First-principles data

Crystal  Case  Functional  Remark  Result
polar orthorhombic (Pca21) ZrO<sub>2</sub> with Nb on 6.25% of the cation sites and N on 3.12% of the anion sites  fully relaxed, single Zr<sub>30</sub>Nb<sub>2</sub>O<sub>62</sub>N<sub>2</sub> SQS  HSE06  not checked against measurements  B<sub>VRH</sub> 201 GPa; Hill-averaged shear modulus 107 GPa
F_O in a-InGaZnO<sub>4</sub> (cooling rate 270 K/ps)  O site, host d(O–Zn) = 1.89, 1.95, 2.10 Å and d(O–In) = 2.17 Å, E<sub>F</sub> = E<sub>CBM</sub>, μ = ½E(F<sub>2</sub>) and ½E(O<sub>2</sub>)  r2SCAN  a learned potential made the glass; not checked against measurements; one site in one model; includes a lasting rearrangement of the glass  energy required to form the defect in charge state -1 -0.06 eV
unimolecular decomposition of the free GeClBr cation to Cl + GeBr⁺  -  ωB97M-V//ωB97X-D3(BJ)  not checked against measurements  reaction energy for dissociation at 0 K 1.41 eV
reaction 2/3 AlH3(N(CH3)3)(g) + 1/2 [CoCl2]2(g) → Co(s) + 2/3 AlCl3(g) + 2/3 N(CH3)3(g) + H2(g)  -  optB88-vdW//rev-vdW-DF2  this method missed its lab check, putting depositions too far uphill  reaction energy (electronic) -2.58 eV; ΔG<sub>rxn</sub> (200 °C, each gas at 1 bar) -3.15 eV; ΔG<sub>rxn</sub> (300 °C, each gas at 1 bar) -3.26 eV; ΔG<sub>rxn</sub> (400 °C, each gas at 1 bar) -3.37 eV
B3 AlAs  H in an interstitial position, q = -1  HSE06  -  on-site IFC of H (softest axis) 2.3 eV/Å²; on-site force constant of H along the intermediate principal axis 3.6 eV/Å²; maximum principal value of the onsite force-constant tensor Φ<sub>ii</sub> of the hydrogen atom 4.2 eV/Å²
gaseous AlH2  name: aluminium dihydride  r2SCAN-D4//ωB97X-D3(BJ)  not checked against measurements  vertical IE 8.05 eV; vertical electron affinity 0.58 eV; electron affinity E(optimized neutral) − E(optimized anion) 0.93 eV; VDE (anion) 1.19 eV
EtI adsorbed on hydroxylated monoclinic HfO2(-111), with 2.3 terminal OH and 2.3 bridging OH per nm²  coverage 0.76 per nm², intact  r2SCAN+rVV10  -  Bader charge on the adsorbate (net, positive for electron loss) 0.08 e; change in vacuum level on adsorption -0.40 eV
dissociation of Ti(cyclo[CCHCHCHCHCH])* into Ti* and cyclo[CCHCHCHCHCH]* on the N/Ti-terminated TiN(100) surface  -  harmonic transition-state theory on RPBE//rev-vdW-DF2  no saddle was found on the path  log10 of the rate constant of the forward reaction in s⁻¹ at 200 °C -2.7; log10 of the rate constant of the forward reaction in s⁻¹ at 300 °C 0.2; log10 of the rate constant of the forward reaction in s⁻¹ at 400 °C 2.3
α-quartz SiO<sub>2</sub>  complex formed by H in an interstitial position and a P atom occupying a Si lattice site, charge 0, C1 symmetry, local vibrational mode: the 6th highest of 6, mostly of atoms other than the defect's H and P, in a phonon gap  r2SCAN  its lab check passed, but had no case like this  harmonic frequency 931 cm-1
amorphous multicomponent oxide with In, Ga and Zn cations in a mole ratio of 1:1:4  O vacancy (charge +1; the missing O was bonded to 1 In and 3 Zn; nearest metals Zn at 1.7 Å, Zn at 1.7 Å, Zn at 1.9 Å, In at 2.4 Å and Ga at 3.6 Å)  HSE06  not checked against measurements; a learned potential made the glass  excess energy over the mean of the next higher and next lower charge states (positive means never the ground state) 0.42 eV
Ca/Zr co-substituted wurtzite Al<sub>0.75</sub>Sc<sub>0.25</sub>N with cation-site fractions of 8.33% Ca and 8.33% Zr  fully relaxed, single Al<sub>28</sub>Sc<sub>12</sub>Zr<sub>4</sub>Ca<sub>4</sub>N<sub>48</sub> SQS  r2SCAN  -  open-circuit longitudinal sound velocity along the c axis 8.26 km s⁻¹
one Ni atom on free-standing monolayer 1T-HfS2 with two S vacancies, one in each face and as close as they can be  -  r2SCAN+rVV10  this method missed its lab check  −ΔE<sub>ads</sub> at the most stable site, relative to the free atom 5.32 eV; energy at the penetration transition state, referenced to the free atom -3.82 eV; E<sub>f</sub> at the lowest-energy site (μ_Ni = bulk Ni) -0.48 eV; energy of the penetration transition state referenced to bulk Ni 1.03 eV; energy of the most strongly bound site measured from the adatom state on the pristine sheet -1.10 eV; saddle-point energy for permeation through the sheet, relative to an adatom on the pristine sheet 0.41 eV
single lead adatom on suspended monolayer WSe<sub>2</sub> (1H polytype) without defects  -  r2SCAN+rVV10  not checked against measurements; assumes that the spin changes freely  ΔE‡ for passage through the sheet, relative to the landing site 6.45 eV
cyclo[CH2CH2CH2CH2CH2CH2] adsorbed on Ru(10-11)  -  detailed balance with unit sticking on r2SCAN+rVV10//rev-vdW-DF2  the same calculation in rev-vdW-DF2 missed its lab check on binding energies  log10 k<sub>des</sub> (s⁻¹) at 200 °C 5.9; log10 k<sub>des</sub> (s⁻¹) at 300 °C 7.5; log10 k<sub>des</sub> (s⁻¹) at 400 °C 8.6
slab model of the tetragonal Hf<sub>0.5</sub>Zr<sub>0.5</sub>O<sub>2</sub> (110) surface (P42/nmc, free-standing, 6 cation layers)  Miller indices referred to a 3.6 × 3.6 × 5.2 Å cell, alternating Hf and Zr planes, under -3% biaxial strain, clean surfaces  r2SCAN on r2SCAN+rVV10 geometries  not checked against measurements  total energy of the uncleaved crystal at matching strain relative to that of undeformed monoclinic bulk (space group P21/c) 224.7 meV per cation
decomposition of surface-bound CH<sub>3</sub>CH<sub>2</sub>CH<sub>2</sub> to surface-bound CH<sub>3</sub>CHCH<sub>2</sub> and hydrogen adatom on Ir(111)  -  rev-vdW-DF2  -  length of the breaking C-H bond in the transition state 1.49 Å; magnitude of the imaginary frequency at the transition state in the rigid-slab approximation 677 cm-1; net adsorbate charge at the transition state from Bader analysis 0.03 e; ZPE difference between transition state and initial state -0.09 eV
aqueous cleavage of the Hf-O bond of Hf(OH)3-OZr(OH)3 (a cluster model of doped or mixed HfO2) by H3PO4  3 additional explicit water molecules, 1 M etchant, pathway in which the metal first binds the incoming group  ωB97M-V/C-PCM//B3LYP-D4  this method missed its lab check; rough, as its top isn't a saddle; B3LYP-D4 and ωB97M-V disagree, so the saddle may be misplaced; the metal has fewer neighbors than in many solids, so may react far more easily than its film; the metal may hold too few waters; ωB97M-V's barriers on metals are below measured ones; forms with a further bridge, which can be much lower, were left out  ΔG‡(25 °C, largest rise from reactants or any earlier minimum, incl. off-path) 132.1 kJ mol⁻¹; log10(k<sub>Eyring</sub>/s⁻¹) per bond at 25 °C with 1 mol/L etchant -10.3
gas-phase ligand exchange Ti(CH3CH(CH3)O)4 + AlH3 → TiH(CH3CH(CH3)O)3 + AlH2(CH3CH(CH3)O)  -  ωB97X-D3(BJ)  -  Ti–H internuclear separation for the new bond in the first-listed product 1.70 Å; Mayer's bond order for the new titanium-hydrogen bond in the first-listed product 0.95; Hirshfeld partial charge on the Ti atom of the first product 0.54 e; newly formed Al–O bond distance in product 2 1.69 Å; Mayer bond order (MBO) of the newly formed Al–O bond in the second product 1.18; Hirshfeld charge of the aluminum atom in the second product 0.55 e
OH-terminated a-WO<sub>3</sub> (4.1 OH/nm²) as a model for tungsten native oxide  MoO2Cl2 adsorbed on a full inhibitor layer of (dimethylamino)trimethylsilane (bound by SiMe3(NMe2) + H* → SiC3H9* + C2H7N; 2.7 per nm²), less one molecule per cell,, 1.46 nm² surface unit cell  transition-state theory on r2SCAN+rVV10  not checked against measurements; one patch of a glass that a learned potential made; with estimated vibrations  activation energy of non-dissociative desorption at 400 °C (Arrhenius) 0.73 eV; log10 of the pre-exponential factor for molecular desorption in s⁻¹ at 400 °C 18.0; log10 of the molecular desorption rate constant in s⁻¹ at 250 °C 10.9; log10 of the molecular desorption rate constant in s⁻¹ at 400 °C 12.5
MoPt2-type WPt<sub>2</sub>  structure optimized with r2SCAN, axes chosen so that c > b > a  r2SCAN+SOC  -  resistivity–mean free path product for transport along a, constant-λ approximation 5.18 ×10⁻¹⁶ Ω m²; ρλ along the b axis at constant λ 11.7 ×10⁻¹⁶ Ω m²; (ρ₀λ)_c, constant mean free path 23.8 ×10⁻¹⁶ Ω m²; ρ×λ figure of merit (constant mean free path, from the isotropic average of the conductivity tensor) 9.37 ×10⁻¹⁶ Ω m²
clean Ni(100) surface  -  RPBE on r2SCAN+rVV10 geometries  -  E<sub>vac</sub> − E<sub>F</sub> 4.7 eV
the reaction MoO2(acac)2(g) + 4 NH3(g) → Mo(s) + 4 HCN(g) + 6 CO(g) + 11 H2(g)  acac: acetylacetonate  optB88-vdW//rev-vdW-DF2  this method missed its lab check, putting depositions too far uphill  reaction energy (electronic) 18.55 eV; ΔG<sub>rxn</sub> (200 °C, each gas at 1 bar) 5.08 eV; ΔG<sub>rxn</sub> (300 °C, each gas at 1 bar) 2.86 eV; ΔG<sub>rxn</sub> (400 °C, each gas at 1 bar) 0.63 eV
Cl substituting for Mo at the coincidence interface of tetragonal MoSi2(110) with Si-terminated 3C-SiC(111)  one solute atom per 0.71 nm², matched at 4:9 surface cells, rotated by 0.1°, SiC strained by -2% and -2.3%  r2SCAN  not checked against measurements; an idealized interface, with no sites tried inside the SiC  E<sub>seg</sub>^FS, substitutional solute from bulk MoSi<sub>2</sub> to the MoSi<sub>2</sub> fracture surface (negative = bound) -6.85 eV
Σ9 (221) symmetric tilt grain boundary about the [1-10] axis in CsCl-type RuAl with Cu in place of Ru  1.25 at/nm² of solute  RPBE  not checked against measurements  segregation energy from the same sort of site in bulk RuAl (negative if bound) at the most stable site -0.18 eV
reaction Mo((CH3)3CN)2(N(CH3)2)2* → Mo((CH3)3CN)2(CH3NCH2)(N(CH3)2)* + H* on Mo/N-terminated β-Mo2N(001)  -  optB88-vdW//rev-vdW-DF2  the same calculation in rev-vdW-DF2 missed its lab check; the program warned about an electronic state  reaction barrier measured from the adsorbed reactant 0.89 eV; transition-state energy referenced to the vapor-phase reactant -4.70 eV
Ge-doped polar orthorhombic (Pca2_1) ZrO<sub>2</sub> with Ge on 6.25% of the cation sites and uncompensated vacancies on 3.12% of the O sites  fully relaxed, single Zr<sub>30</sub>Ge<sub>2</sub>O<sub>62</sub> SQS  HSE06  not checked against measurements  theoretical band gap (counting any defect levels) 3.7 eV
reaction NiCp2* → Ni(Cp)* + (Cp)* on Ni/Si-terminated NiSi(111)  -  optB88-vdW//rev-vdW-DF2  the same calculation in rev-vdW-DF2 missed its lab check; the saddle has no imaginary mode on a rigid slab; the saddle is mainly another motion than the bond's breaking  reaction barrier measured from the adsorbed reactant 1.35 eV; transition-state energy referenced to the vapor-phase reactant -0.56 eV
Si(110) with each topmost Si atom capped by a single H  band of the Si-H stretch of SiH bonded to three Si (the higher in wavenumber of 2 such; one mode per cell) at the reacting site after the step Si-H* + SiMe3(NMe2) → Si-SiMe3* + HNMe2, 1.3 nm² supercell  PBEsol  not checked against measurements; the product may have lower forms  infrared band strength per cell for out-of-plane polarisation 1.2 km/mol
bare NiAl(110)  reaction [C6H6N]* + MoCl5 → Cl* + [C6H6N]MoCl4 at a full inhibitor layer of aniline (bound by aniline → C6H6N* + ½ H2; 4.3 per nm²), 0.92 nm² cell  optB88-vdW//r2SCAN+rVV10  not checked against measurements; other bonds change too  ΔE<sub>rxn</sub> (separated reactants → adsorbed products) -1.49 eV; E(separated products) − E(separated reactants) -0.21 eV
the gas-phase protolysis NbBr5 + HCOOH → Nb(HCOO)Br4 + HBr  -  ωB97X-D3(BJ)  -  entropy of reaction at 298 K and 1 bar -18.3 J/(mol K); ΣZPE(products) − ΣZPE(reactants) -11.2 kJ mol⁻¹
an adlayer of C6H6 on Ru/Si-terminated CsCl-type RuSi(110)  0.97 nm² cell  rev-vdW-DF2  not checked against measurements  average E<sub>ads</sub> at 1.0 adsorbates/nm², negative for exothermic adsorption -0.74 eV; average E<sub>ads</sub> at 2.1 adsorbates/nm², negative for exothermic adsorption -0.60 eV
IrAl (CsCl prototype), Σ5 (310)[001] symmetric tilt GB, Ru on Al site  1 solute atom per 0.85 nm²  RPBE  not checked against measurements  E<sub>seg</sub> at the most stable segregation site, relative to a substitutional site in bulk IrAl (negative if bound) -1.29 eV